Calculated properties

Calculations on D022-TiGa3 with RPBE yield an electronic density of states near the Fermi level (within about 0.2 eV) of 0.361 states/eV per atom and a mean magnitude of the group velocity on the Fermi surface of 5.508 10⁵ m/s.
With DFT-PBE, we obtain for the (100) surface of CuCrF4 [Cmmm] (13.5 Å film) a vacuum work function of 5.6 eV.
With DFT-PBE, we obtain for Pd2PtNi12 [C2/m] a volume per atom of 12 Å^3/atom.
Calculations on TaIn3 [Fm-3m] with revPBE (remark: doubtful: it includes the strain energy of another functional's geometry) yield a mixing energy relative to Ta and In in the Im-3m structure of 706.9 meV atom⁻¹.
With DFT-PBEsol, we obtain for FeAg [P4/mmm] a ρ × λ (directional average) of 7.337 10⁻¹⁶ Ω m², a (ρλ)_ab of 6.923 10⁻¹⁶ Ω m² and a ρ0λ along c of 8.333 10⁻¹⁶ Ω m².
Calculations on the (100) facet of ordered Mg0.5Zn0.5O [Cmmm] (11.8 Å film) with rigid-ion Morse (force field) yield a surface energy of 2.9 J/m^2.
Experimentally, undoped BiSBr (SbSI type, Pnma) has a band gap of 1.88 eV. With r²SCAN+D4, we obtain for Te substituting for Br in demicheleite-(Br) (BiSBr) [Pnma] (12.5% Te) a calculated maximum gap around the Fermi energy of 0.951 eV and a calculated ε(lowest unoccupied) − ε(highest occupied) of 0.511 eV.
Calculations on the (010) facet of CdZn2O3 [Imm2] (20.0 Å film) with DFT-PBEsol yield a calculated electronic band gap of 0.5 eV.